First-principles data

Pd in the fcc-Cu Σ9(111)/($\bar{1}$$\bar{1}$5)[1$\bar{1}$0] asymmetric tilt GB, one solute atom per 1.00 nm² by RPBE (remark: the same calculation in r2SCAN missed its lab check) -> minimum segregation energy over all sites, relative to a substitutional site in bulk Cu (negative if bound) -0.19 eV